Calculated properties

the transformation of HF plus GeHF2(SiH3) into GeF3(SiH3) plus H2 under aqueous conditions (undissociated molecules at 1 mol/L in pure water, no explicit solvent) was studied in ωB97M-V/C-PCM//B3LYP-D4 (remark: checked against only a few measurements), where its reaction Gibbs energy ΔrG at 25 °C equals -47.6 kJ/mol.
Within LAK on r2SCAN geometries, an In atom (bonded to 6 O at 2.05 to 2.41 Å) in amorphous In-Zn-O with In:Zn = 1:1 (defect-free, quenched sample 1) (remark: such values missed their lab check, which had only other elements; a learned potential made the glass) is found to have a ¹¹⁵In quadrupolar coupling constant C_Q of 317 MHz.
Pt2CuIn (space group P4/mmm) (r2SCAN structure) was studied in r2SCAN with spin–orbit coupling + Boltzmann transport with a constant relaxation time (remark: the same calculation in r2SCAN missed its lab check on Hall coefficients for a constant mean free path), where its weak-field ordinary Hall coefficient at 295 K with the magnetic field along the a axis equals 2.79 ×10⁻¹⁰ m³/C, its low-field ordinary Hall coefficient RH at 295 K for B ∥ c equals 7.52 ×10⁻¹⁰ m³/C and its orientationally averaged weak-field ordinary Hall coefficient at 295 K equals 4.37 ×10⁻¹⁰ m³/C.
Within a collision-limit estimate on PBE0-D3(BJ), the gas-phase reaction Ir(acac)(cod) → Ir(cod) + acac (acac: acetylacetonato, cod: 1,5-cyclooctadiene) (remark: not checked against measurements) is found to have an upper bound on log10(k∞/s⁻¹) at 200 °C of -31.4, an upper bound on log10(k∞/s⁻¹) at 300 °C of -22.1 and an upper bound on log10(k∞/s⁻¹) at 400 °C of -15.6.
an isolated F⁰–Cl⁰ atom pair (lowest electronic state found, classical scattering by the repulsive part of the potential, by centre-of-mass energy) was studied in scalar-relativistic Hartree-Fock (remark: not checked against measurements), where its transport cross section at 100 eV equals 2.08 Å², its transport cross section at 300 eV equals 1.25 Å², its transport cross section at 1000 eV equals 0.553 Å² and its transport cross section at 3000 eV equals 0.220 Å².
Within r2SCAN+rVV10, Cd-doped rocksalt ZnO with 41.7% of the cation sites substituted (stress-free, one quasi-random Zn28Cd20O48 cell) is found to have an average volume per cation of 22.16 Å3.
Within rev-vdW-DF2//r2SCAN+rVV10, the etch step (*Si)3Si• + CF3I(g) → (*Si)3SiI + CF3(g) (the dangling bond taking I from CF3I) on F-terminated Si(111) with one F per top-layer Si atom (1.15 nm² cell) (remark: r2SCAN+rVV10 missed its lab check on barriers; no saddle was found; semilocal DFT tends to lower or remove radicals' barriers; the barrier from the intact adsorbed state is unknown) is found to have an overall activation energy with desorption included, taken as the largest climb from any state to a later one of 0.12 eV.
Within B2GP-PLYP-D3(BJ)//ωB97X-D3(BJ), the gas-phase ion-pair formation e⁻ + GeF(NH2)3 → Ge(NH2)3⁺ + F⁻ + e⁻ (remark: not checked against measurements) is found to have an Eth (thermochemical, 0 K) of 8.27 eV.
the elementary reaction TaNF2* + H* → TaNF* + HF* on ε-TaN(10-11) with N termination was studied in rev-vdW-DF2 (remark: this method missed its lab check; the saddle is only one stage's, and another may be higher; freeing the products takes more than this barrier; DFT didn't follow the whole path; a reactant or product has no intact minimum), where its E_act vs. separately adsorbed reactants equals 3.11 eV.
Within harmonic transition-state theory on rev-vdW-DF2, AlFI(ads) → AlI(ads) + F(ads) on Al-terminated Al3Ta(110) (remark: this method missed its lab check on barriers; the surface itself rearranges) is found to have a log10 kb (s⁻¹ per site, unit coverages) at 300 °C of 12.1.
Within rev-vdW-DF2, dissociation of adsorbed MoCl3 into MoCl2* and Cl* on Si-terminated t-MoSi2(112) (tetragonal) (remark: this method puts whole depositions too far uphill) is found to have a ΔE_rxn (species adsorbed separately) of -0.45 eV.
the homogeneous gas-phase protolytic reaction between RhCl(CO)2 and HCOOH producing Rh(HCOO)(CO)2 and HCl was studied in CCSD(T)//ωB97X-D3(BJ) (remark: the same calculation in ωB97M-V missed its lab check on transition metals' reaction enthalpies), where its heat of reaction ΔH at 298 K equals -40.9 kJ/mol.
Within ωB97M-V//ωB97X-D3(BJ), the reaction ClO⁺(g) → O(g) + Cl⁺(g) (remark: not checked against measurements) is found to have a D(0 K) of 4.95 eV.
Within rev-vdW-DF2, MoOBr adsorbed on Si-terminated Mo3Si(110) is found to have a shortest Mo-Si distance (adsorbate Mo, surface Si) of 2.46 Å, a shortest adsorbate-surface Mo-Mo bond length of 2.69 Å, a shortest O-Si distance (adsorbate O, surface Si) of 1.74 Å, a shortest O-Mo distance (adsorbate O, surface Mo) of 2.24 Å, an adsorbate Mo–Br bond length of 2.44 Å and an adsorbate Mo–O bond length of 2.01 Å.
Within transition-state theory on rev-vdW-DF2//r2SCAN+rVV10, MoCl5 adsorbed on a full inhibitor layer of butanethiol (bound by BuSH + OH* → C4H9S* + H2O; 4.1 per nm²), less one molecule per cell, on amorphous MoO3 with 4.1 OH per nm² (a model of molybdenum's native oxide) (1.46 nm² cell, gas at 10 Pa) (remark: not checked against measurements; one patch of a glass that a learned potential made; with estimated vibrations) is found to have a log10 of the equilibrium fractional coverage of the molecular (non-dissociated) precursor state at 400 °C, ignoring its reactions of -8.4.
Within LAK ΔSCF on r2SCAN geometries, an O atom (neighbours In at 2.11 Å (which has 6 O), In at 2.11 Å (6 O), In at 2.14 Å (5 O); 3.44 Å from the defect) at interstitial H (charge -1; as H on metal; nearest metals In at 1.9 Å, In at 2.0 Å, Zn at 3.1 Å, Zn at 3.2 Å and In at 3.3 Å) in amorphous mixed oxide of indium, gallium and zinc in the atomic proportions 2:1:2 (remark: not checked against measurements; a learned potential made the glass; the structure isn't a minimum in HSE06; usually not the lowest form at this charge; without the cell's charged background, about 0.2 eV higher per unit of positive charge) is found to have a core-electron binding energy shift ΔCEBE of O 1s from the O mean in the defect-free film of -0.67 eV.